Computed values

crystal; space group; system; functional; remark; result
GaAlNP; R3m; (11-20) surface, 5.2 Å film; r2SCAN meta-GGA; -; electronic density of states near the Fermi level (within about 0.2 eV) 0.237 states/eV per atom
H4MgMnO4; -; two-dimensional structure; DFT-LDA; "not the ground state; doubtful: it includes the strain energy of another functional's geometry"; enthalpy of mixing from the two-dimensional end members H2MgO2 and H2MnO2 of the same structure type 1.409 meV per atom
CdS (cadmium sulfide); -; film, in (110) orientation,, ~15 Å thick; DFT (PBE); -; "lattice constant a 4.183 Å; unit-cell edge length b 5.916 Å; average distance from each atom to its closest neighbor 2.525 Å; height difference Δz between the highest and lowest atoms 12.85 Å"
ordered In0.5Ga0.5Se0.375S0.125Te0.5; -; two-dimensional structure; HSE06@PBE; -; calculated E_g 2.2 eV